Calculated properties

At the hybrid DFT (HSE06) level, GeSi2 (P-3m1) (ε_biax = -1.2% in the (0001) plane) shows a lattice strain perpendicular to the (0001) planes of 0.388 %. At the r2SCAN+rVV10 level, NbTi2SSe5 (P3m1) (ε_biax = +2% in the (0001) plane) shows a lattice strain perpendicular to the (0001) planes of -1.088 %. At the HSE06+D3 level, BTe3O3F15 (P63/m) (ε_biax = -1.5% in the (0001) plane) shows a lattice strain perpendicular to the (0001) planes of 0.171 %. According to HSE06+D3, CS14 (R-3m) (ε_biax = +1.5% in the (0001) plane) has a lattice strain perpendicular to the (0001) planes of -0.835 %. According to hybrid DFT (HSE06), RhC6N6H3 (P-31m) (-1.2% biaxial strain in the (0001) plane) has a lattice strain perpendicular to the (0001) planes of 1.416 %. According to r2SCAN+D3(BJ), NbMo3Se6Te2 (P3m1) (ε_biax = +1.6% in the (0001) plane) has a lattice strain perpendicular to the (0001) planes of -0.719 %. At the hybrid DFT (HSE06) level, Ba2PbTe3 (P-3m1) (ε_biax = -2% in the (0001) plane) shows a lattice strain perpendicular to the (0001) planes of 2.013 %. According to hybrid DFT (HSE06), HfSn3S7Se (R3m) (-0.8% biaxial strain in the (0001) plane) has a lattice strain perpendicular to the (0001) planes of 0.360 %. At the DFT (r2SCAN) level, Pb3CdSnTe5 (R3m) (ε_biax = +0.8% in the (0001) plane) shows a lattice strain perpendicular to the (0001) planes of -0.829 %. According to hybrid DFT (HSE06), Al6BAs7 (R3m) (ε_biax = +1.5% in the (0001) plane) has a lattice strain perpendicular to the (0001) planes of -0.693 %. According to DFT (r2SCAN), Ga5AlAs4Sb2 (P3m1) (ε_biax = -2.4% in the (0001) plane) has a lattice strain perpendicular to the (0001) planes of 0.891 %. According to DFT (r2SCAN), Li3N (trilithium nitride) (P6/mmm) (ε_biax = +2% in the (0001) plane) has a lattice strain perpendicular to the (0001) planes of -0.176 %. According to DFT (r2SCAN), In6AlP5Sb2 (R3m) (ε_biax = -2.4% in the (0001) plane) has a lattice strain perpendicular to the (0001) planes of 1.382 %. At the DFT (r2SCAN) level, RuTi2O6 (P312) (ε_biax = -0.75% in the (0001) plane) shows a lattice strain perpendicular to the (0001) planes of 0.865 %. At the HSE06+D3 level, InGeTe3 (R-3) (ε_biax = -4.5% in the (0001) plane) shows a lattice strain perpendicular to the (0001) planes of 2.154 %. According to DFT (r2SCAN), Hf6NO (P-3) (ε_biax = +2% in the (0001) plane) has a lattice strain perpendicular to the (0001) planes of -1.362 %. At the DFT (r2SCAN) level, Sn7S2Se2Te3 (R-3m) (ε_biax = +2.4% in the (0001) plane) shows a lattice strain perpendicular to the (0001) planes of -2.492 %. According to DFT (r2SCAN), SrPdCu4 (P-6m2) (ε_biax = +0.75% in the (0001) plane) has a lattice strain perpendicular to the (0001) planes of -0.615 %. According to hybrid DFT (HSE06), β-triberyllium dinitride (ε_biax = +1.5% in the (0001) plane) has a lattice strain perpendicular to the (0001) planes of -0.511 %. At the r2SCAN+D3(BJ) level, W3S2Se2Te2 (P3m1) (-1% biaxial strain in the (0001) plane) shows a lattice strain perpendicular to the (0001) planes of 0.350 %. At the r2SCAN+rVV10 level, Mo2VSe2Te4 (P3m1) (ε_biax = -1% in the (0001) plane) shows a lattice strain perpendicular to the (0001) planes of 0.445 %. At the HSE06+D3 level, Hf2SnS5Se (P3m1) (ε_biax = +3% in the (0001) plane) shows a lattice strain perpendicular to the (0001) planes of -1.520 %. According to DFT (r2SCAN), InGa5P2Sb4 (P3m1) (ε_biax = -0.75% in the (0001) plane) has a lattice strain perpendicular to the (0001) planes of 0.280 %. According to DFT (r2SCAN), In3Al2N2As3 (R3m) (ε_biax = -1.2% in the (0001) plane) has a lattice strain perpendicular to the (0001) planes of 0.714 %. At the r2SCAN+rVV10 level, Ge3Cl2Br4 (P-3m1) (ε_biax = +1.2% in the (0001) plane) shows a lattice strain perpendicular to the (0001) planes of -1.127 %. According to r2SCAN+D3(BJ), V2Pt3S4Se6 (P3m1) (+0.75% biaxial strain in the (0001) plane) has a lattice strain perpendicular to the (0001) planes of -1.371 %. According to hybrid DFT (HSE06), Sc5CuSe6S2 (R3m) (ε_biax = -1% in the (0001) plane) has a lattice strain perpendicular to the (0001) planes of 0.879 %. According to DFT (r2SCAN), TaNbIr6 (P-6m2) (ε_biax = +4.5% in the (0001) plane) has a lattice strain perpendicular to the (0001) planes of -2.550 %. According to DFT-PBEsol, Ti2PtAl3 (P63/mmc) (ε_biax = +1% in the (0001) plane) has a lattice strain perpendicular to the (0001) planes of -0.636 %. According to DFT-PBEsol, Fe5Si (P-62m) (ε_biax = -0.5% in the (0001) plane) has a lattice strain perpendicular to the (0001) planes of 0.344 %. According to DFT (r2SCAN), InBiS2 (R-3m) (ε_biax = +1.6% in the (0001) plane) has a lattice strain perpendicular to the (0001) planes of -0.488 %. At the r2SCAN+D3(BJ) level, In2SeS (P-6m2) (ε_biax = +1% in the (0001) plane) shows a lattice strain perpendicular to the (0001) planes of -0.713 %.